interstitial carbon near the 4H-SiC(0001)/Al₂O₃ interface, 3.1 Å deep in amorphous Al₂O₃, counted from interface 1 (Si face (0001) of 4H-SiC), coordinated by 1 Al and 2 O at charge +2, by 4 Al at charge -4 / HSE06 (remark: one site in one model; its depth differs with its charge; this method missed its lab check) / isotropic C1̄3 hyperfine coupling of the atom with the most spin at charge state +1 122.8 MHz
C interstitial defect in the vicinity of the nitrided SiO₂/4H-SiC{0001} polar-face interface, 0.4 Å into the 4H-SiC from interface 1, the Si face, (0001), of 4H-SiC against nitrided SiO2, bonded to 4 Si at charge +2, bonded to 4 Si at charge -2 / HSE06 (remark: one site in one model; the defect moves or rebonds away from this site; this method missed its lab check) / isotropic C1̄3 hyperfine coupling of the atom with the most spin at charge state 0 45.5 MHz